Computed values

Compound & System & Functional & Remark & Log10 of the uptake rate on Ru(0001) over that on SiO2 (150 °C) & Log10 of the uptake rate on Ru(0001) over that on SiO2 (250 °C) & Log10 of the uptake rate on Ru(0001) over that on SiO2 (350 °C) \\
\hline
clean (0001) surface of ruthenium in comparison with amorphous SiO₂ bearing 4.1 OH per square nanometer & initial uptake of pentakis(dimethylamido)tantalum after the inhibitor bis(dimethylamino)dimethylsilane (100 Pa; a full layer wherever it stays), precursor at 10 Pa & transition-state theory on r2SCAN+rVV10 (no better than guessing on published processes) & this method missed its lab check on sticking probabilities; first steps on ideal surfaces, not a film's selectivity; one patch of a glass that a learned potential made; the slab has a lower form; this approach missed its lab check on selectivity; uptake on Ru(0001) may be too high; uptake on SiO2 may be too high & -5.5 & -4.5 & -3.8 \\